DFT results

When Bi₅S₁₂Ti₂ (C2/m) is calculated with r2SCAN+rVV10, the V/N is 23.8 A^3/atom.
We ran GGA-PBEsol on Al₄Mg₄MnRu₃ (Immm) and found that its V/N is 18.2 A^3/atom.